Pt3RuNi4 (space group Pmm2) by DFT-HSE06 => N(E) within ~0.2 eV of E$_{F}$ 0.452 states/eV per atom, electron spin polarization in an energy window around E$_{F}$ -12.52 %, largest atomic spin magnetic moment 1.235 Bohr magnetons
FePt$_{2}$Ni (space group P4/mmm, tetragonal), under +6.75% shear between [110] and [001] by r²SCAN+SOC => N(E) within ~0.2 eV of E$_{F}$ 0.593 states/eV per atom, largest atomic spin magnetic moment 3.421 Bohr magnetons, largest magnitude of the atomic orbital moment μ$_{L}$ 0.083 Bohr magnetons
ZrTaAu$_{8}$ (space group P4/m, tetragonal) by DFT-HSE06 => N(E) within ~0.2 eV of E$_{F}$ 0.437 states/eV per atom
Y4Co2InGa3 (space group Cm) by DFT (LDA) => N(E) within ~0.2 eV of E$_{F}$ 0.886 states/eV per atom
Hf$_{5}$IrGa$_{2}$ (space group I4/mmm, tetragonal) by DFT-r2SCAN => N(E) within ~0.2 eV of E$_{F}$ 0.675 states/eV per atom, Hill-averaged shear modulus G$_{H}$ 52.78 GPa, E$_{Hill}$ 140.1 GPa, C$_{11}$ 204.5 GPa, C$_{12}$ 117.3 GPa, C$_{13}$ 107.1 GPa
PdAgZnAl (space group F$\bar{4}$3m, cubic), in the PdAgZnIn lattice by r²SCAN+SOC => N(E) within ~0.2 eV of E$_{F}$ 0.285 states/eV per atom, mean magnitude of the group velocity on the Fermi surface 12.26 10⁵ m/s
MoNi5 (space group P-62m) by DFT-r2SCAN => N(E) within ~0.2 eV of E$_{F}$ 1.106 states/eV per atom
CsTlTaCl6 (space group P3m1), +3% biaxial strain in the (0001) plane, other dimensions held by DFT-PBEsol => N(E) within ~0.2 eV of E$_{F}$ 1.074 states/eV per atom, E(ε) − E(0) 5.422 meV per atom, mean in-plane stress σ$_{∥}$ (positive = tensile) 0.952 GPa
Co4Pd3Pt2 (space group C2/m), on the lattice of Co4Pd3Ni2 by DFT-HSE06 => N(E) within ~0.2 eV of E$_{F}$ 0.309 states/eV per atom, electron spin polarization in an energy window around E$_{F}$ -32.82 %, largest atomic spin magnetic moment 2.304 Bohr magnetons
Pt$_{5}$Au (space group P4/mmm, tetragonal) by DFT (LDA) => N(E) within ~0.2 eV of E$_{F}$ 1.444 states/eV per atom
Hf2PdN (space group Cmcm), +3% uniaxial strain along [100] by BLYP => N(E) within ~0.2 eV of E$_{F}$ 0.645 states/eV per atom
ScZrBi (space group I4/mmm, tetragonal) by LDA (VWN) => N(E) within ~0.2 eV of E$_{F}$ 1.100 states/eV per atom